Calculated properties

spin-polarized r2SCAN+rVV10 on geometries relaxed without spin predicts that a shorted capacitor of monoclinic (P21/c) HfO2 (001) between O-ended IrO2(100) electrodes (8 cation planes thick, clamped to the polar phase's lattice, twofold axis a along the polar phase's long axis, rutile IrO2 strained to fit the film, abrupt single-domain model) (remark: not checked against measurements; the electrode is strained by up to 5.1%; an electrode reconstructed; the reference film became distorted at an interface) has an energy measured from that of the same MIM capacitor with a polar film of 1 meV per formula unit.